Ga3N2P (R3, no. 146), Ga-site In (next to 3 N and 1 P), 1 in 24
functional: DD-r2SCANH
calculated max. energy gap near EF: 1.273 eV
calculated HOMO-LUMO energy gap ΔEHL: 1.273 eV

Sc5Sn3 (P6_3/mcm, no. 193), neutral Sn vacancy, 32-atom cell, Sn-rich
functional: OFR2
remark: doubtful: it includes the strain energy of another functional's geometry
ΔEf: 3.56 eV